Calculations on a surface Co atom (bonded to 9 Co, and to O and C of the adsorbate; 0.1 Å above the adsorbate-free surface's top heavy atom; one of 2 alike) beside reacted W(CO)6 (split into C5O5W (on Co) and CO (on Co)) on adsorbate-free Co(0001) (adsorbate coverage of 1.19 per nm²) with PBEsol ΔSCF on r²SCAN+rVV10 geometries (remark: its lab check passed, but had no case like this; other products may be lower; about the mean of a spin-split line) yield a Co 2p3/2 core-level shift with respect to the substrate line of -0.20 eV.
Calculations on a Co atom (in C4CoO4; bonded to 4 C, and to Si of the surface; Co-C 1.76 to 1.83 Å, Co-surface Si 2.46 Å) of reacted Co2(CO)8 (split into 2 × C4CoO4 (on Co and Si)) on bare CoSi2(111), ending in a Si-Co-Si trilayer (coverage 0.91 per nm²) with PBEsol ΔSCF on r²SCAN+rVV10 geometries (remark: its lab check passed, but had no case like this; other products may be lower; less sure for a transition metal in a compound) yield a Co 2p3/2 core-level shift with respect to the substrate line of 1.64 eV.